Simulation summary

Ga3Sb2P in Imm2, (010) surface, 12.5 Å film by PBE+D3(BJ) → ionization potential 4.5 eV
Mg3Cu5 (010) surface in Amm2, 6.0 Å film by PBE → work function 4.0 eV
PtCuAl4 (110) surface in Cmme, 8.9 Å film by PBEsol (remark: doubtful: it includes the strain energy of another functional's geometry) → surface energy 1.3 J/m2
W2Mo2SeSTe6 in Pm by PBEsol (remark: doubtful: it includes the strain energy of another functional's geometry) → formation energy -0.3 eV/atom
Ga3AsSb2 (11-20) surface in P3m1, 8.6 Å film by PBEsol → calculated band gap 0.7 eV
Ti2CN (11-20) surface in R-3m, 9.0 Å film by r2SCAN → density of states within about 0.2 eV of the Fermi level 0.433 states/eV per atom
CdHg3Te4 in Pmm2, neutral V_Hg (site 2 of 4), 32-atom cell, from the pure elements by PBEsol → formation energy 1.6 eV
rocksalt silver monochloride (110) surface, 15.4 Å film by r²SCAN+rVV10 → electron affinity 4.3 eV [expt.: AgCl (Fm-3m): electron affinity 3 eV]
Au5Sb in R32, neutral Sb_Au (next to 9 Au and 3 Sb), 24-atom cell by PBE+D3(BJ) (remark: doubtful) → density of states within about 0.4 eV of the Fermi level 0.319 states/eV per atom
AuCu2AsS4 in P-42m by PBEsol → lattice constant a 5.396 Å, lattice constant c 5.262 Å
SnGeS4, Al_Ge in a sheet, 25% Al by HSE06 (remark: doubtful) → electron affinity 6.8 eV
H12CrN4Cl2I in C2/m, neutral N-on-Cl antisite, 40-atom cell, from the pure elements by PBEsol → formation energy 2.6 eV